DFT results

The recoil ejection of Hf from the surface of fluorinated monoclinic HfO2(001) surface with 7.6 bridging fluorine atoms per square nanometre (kick 25° from the outward normal at a random open azimuth to the Hf atom, which has 4 Hf-O and 2 Hf-F bonds to the surface and lies 1.13 Å below the highest atom, 1.06 nm² cell at 0 K) was studied in r²SCAN, where its average Hf-O bond length to the surface before the kick equals 2.05 Å, its average Hf-F bond length to the surface before the kick equals 2.10 Å, its Bader effective charge of the struck hafnium atom before momentum transfer equals 2.63 e, its average QTAIM charge of the F atoms directly bonded to it before the impulse equals -0.74 e and its average QTAIM charge of the O atoms directly bonded to it before the impulse equals -1.28 e.